Computed values

Ca2Rh5InB2 (space group P4/mbm) by r2SCAN => mean net atomic charge of Ca from Bader analysis 1.32 e, mean net atomic charge of Rh from Bader analysis -0.58 e, mean net atomic charge of In from Bader analysis 0.38 e, mean net atomic charge of B from Bader analysis -0.05 e
RbKCoBr4 (space group P21/m, #11) by r2SCAN+U+rVV10 => ΔEf -1.4 eV atom⁻¹
Sr2GaSbO6 (space group Fm-3m) by r2SCAN => position of the highest-frequency peak in the oxygen NQR spectrum 1.96 MHz
ZrCuAl (space group Imm2, #44) by r2SCAN => Zr-4d N(EF) per eV per Zr atom 1.15, Cu-3d N(EF) per eV per Cu atom 0.13, Al-3p N(EF) per eV per Al atom 0.25